Calculated properties

DFT-PBEsol predicts that rhombohedral Li2Mn3GaO8 [R-3m, rhombohedral] (+2.25% shear strain between [11-20] and [0001]) has a total magnetic moment per atom of 0.57 μ_B/atom.